formula; space group; method; electrical resistivity at 300 K [micro-ohm cm]
Hf₂Au; I4/mmm, No. 139; PBEsol + SOC; 32